{"formula": "Sc2MoO6", "sg": "P42/mnm", "case": "(001) surface, 18.5 Å film", "xc": "DFT (PBEsol)", "electron affinity [eV]": 2.70}
{"formula": "TaWNi12Ga2", "sg": "No. 139", "xc": "WC", "density of states within about 0.4 eV of the Fermi level [states/eV per atom]": 0.558}